Simulation summary

At the r2SCAN+rVV10 level, FeIn2S4 (I-42m) shows a bulk modulus B0 of 39 GPa.
At the DFT (r2SCAN) level, Ni6FeGe (P4/mmm) shows a bulk modulus B0 of 210 GPa.